Computed values

Formula	Space group	System	Functional	Remark	Result
IrAl5	P4/mmm	-	HSE06	-	density of states N(E) averaged over approximately E_F ± 0.4 eV 0.264 states/eV per atom
Au2Ga	Pnma	-	LDA	doubtful: the cells may differ in a second way, such as a distortion that only some of them made, so their differences needn't come from the stated change	density of states N(E) averaged over approximately E_F ± 0.4 eV 0.265 states/eV per atom
tetragonal V6PdPt	P-4m2	2 + 2 superlattice	HSE06	-	density of states N(E) averaged over approximately E_F ± 0.4 eV 0.819 states/eV per atom
monoclinic Au2MnRhS4	P2/c	2 + 2 superlattice	LDA	-	density of states N(E) averaged over approximately E_F ± 0.4 eV 0.466 states/eV per atom; spin polarization near E_F -66.29 %; maximum spin magnetic moment on a single atom 1.902 Bohr magnetons
V3Al	Pm-3n	-	HSE06	-	density of states N(E) averaged over approximately E_F ± 0.4 eV 1.065 states/eV per atom
tetragonal Ti2Cu3	P4/nmm	-	PBEsol	-	density of states N(E) averaged over approximately E_F ± 0.4 eV 0.559 states/eV per atom; spin polarization near E_F 2.58 %; maximum spin magnetic moment on a single atom 0.197 Bohr magnetons
monoclinic TiWCoAg	Pm	-	BEEF-vdW	-	density of states N(E) averaged over approximately E_F ± 0.4 eV 0.768 states/eV per atom
cubic Zr6CdIn	Pm-3	1 + 1 superlattice	PBEsol	doubtful: the average over energy may be far from the value at the Fermi level itself, and can even change the other way	density of states N(E) averaged over approximately E_F ± 0.4 eV 0.926 states/eV per atom
ZnPd3Cu2	P-3m1	-	PBEsol	-	density of states N(E) averaged over approximately E_F ± 0.4 eV 0.269 states/eV per atom
monoclinic ordered Ta2.5Nb2.5Ru	P2/m	1 + 1 superlattice	SCAN	-	density of states N(E) averaged over approximately E_F ± 0.4 eV 0.711 states/eV per atom
ZnGaPO	Pmc21	-	revTPSS	-	density of states N(E) averaged over approximately E_F ± 0.4 eV 0.121 states/eV per atom
orthorhombic V2Ni3Pd3	Pmmn	2 + 2 superlattice	BEEF-vdW	-	density of states N(E) averaged over approximately E_F ± 0.4 eV 0.905 states/eV per atom